optB86b-vdW predicts that Bi2InAlSe6 in Pm has a ΔH<sub>f</sub> of -0.50 eV/atom.